Computed values

We ran MS1 on La₂GaAl₂Ge (lanthanum gallium aluminum germanide) (P6̄m2, No. 187) and found that its density of states within about 0.2 eV of the Fermi energy is 0.401 states/eV per atom.

When Sc₂BiO₂ (scandium bismuth oxide) (I4/mmm, No. 139) (lattice parameters set to Y₂BiO₂ values) is calculated with HSE06, the density of states within about 0.2 eV of the Fermi energy is 0.112 states/eV per atom.

We ran r2SCAN+D3(BJ) on Cu₄As (copper arsenide) (I4/m, No. 87) (+2.4% [110] uniaxial strain, lateral dimensions fixed) and found that its density of states within about 0.2 eV of the Fermi energy is 0.288 states/eV per atom, its E_strained − E_unstrained is 4.126 meV atom⁻¹ and its uniaxial tensile stress (negative in compression) is 4.252 GPa.

We ran HSE06 on MoC (molybdenum carbide) (Cmcm, No. 63) and found that its density of states within about 0.2 eV of the Fermi energy is 0.382 states/eV per atom and its mean Fermi velocity ⟨vF⟩ is 7.337 10⁵ m/s.

We ran r²SCAN on intermetallic AlPt (P4/mmm, No. 123) and found that its density of states within about 0.2 eV of the Fermi energy is 0.314 states/eV per atom.

We ran HSE06 on AuPdAgIn (Pmmm) and found that its density of states within about 0.2 eV of the Fermi energy is 0.319 states/eV per atom and its mean Fermi velocity ⟨vF⟩ is 9.257 10⁵ m/s.

When VMnFeSn (F-43m) (on the lattice of TaMnFeSn) is calculated with r2SCAN+SOC (remark: doubtful), the density of states within about 0.2 eV of the Fermi energy is 0.856 states/eV per atom, the highest spin moment of any atom is 3.338 μ_B and the largest orbital moment magnitude on any atom is 0.070 μ_B.

When Sc₂Si (scandium silicide) (I4/mcm, No. 140) is calculated with WC, the density of states within about 0.2 eV of the Fermi energy is 1.553 states/eV per atom.

We ran r2SCAN+SOC on AlZn (Cm) and found that its density of states within about 0.2 eV of the Fermi energy is 0.293 states/eV per atom.

When CsRbAuF₆ (cesium rubidium gold fluoride) (Cm, No. 8) ((010) in-plane biaxial strain of +1%) is calculated with r2SCAN+SOC (remark: doubtful: the average over energy may be far from the value at the Fermi level itself, and can even change the other way), the density of states within about 0.2 eV of the Fermi energy is 0.602 states/eV per atom.

When MgY2Cu (P4/mmm) (on the lattice of MgY2Ag) is calculated with r²SCAN, the density of states within about 0.2 eV of the Fermi energy is 0.895 states/eV per atom, the mean Fermi velocity ⟨vF⟩ is 3.439 10⁵ m/s, the direction-averaged Drude plasma frequency is 3.801 eV, the in-plane Drude plasma frequency is 4.033 eV, the intraband plasma frequency ωp (E ∥ c) is 3.288 eV and the directionally averaged resistivity–mean free path product is 13.90 10⁻¹⁶ Ω m².

We ran vdW-DF2 on MnPd5 (P-62m) (remark: not the ground state) and found that its density of states within about 0.2 eV of the Fermi energy is 1.141 states/eV per atom, its spin polarisation near the Fermi level is 9.85 % and its highest spin moment of any atom is 4.070 μ_B.

We ran r2SCAN+SOC on Al₂Zn₄Ba₂SiGe (Amm2, No. 38) and found that its density of states within about 0.2 eV of the Fermi energy is 0.349 states/eV per atom.

When ordered Sn₀.₁₂₅Si₀.₃₇₅Ge₀.₅ (P3m1, No. 156) is calculated with rSCAN, the density of states within about 0.2 eV of the Fermi energy is 0.070 states/eV per atom.

When PtIr2 (P-3m1) is calculated with SCAN+rVV10, the density of states within about 0.2 eV of the Fermi energy is 0.980 states/eV per atom and the mean Fermi velocity ⟨vF⟩ is 5.543 10⁵ m/s.

When BaMg4Ga2Pb (P4/mmm) is calculated with r2SCAN+rVV10, the density of states within about 0.2 eV of the Fermi energy is 0.320 states/eV per atom.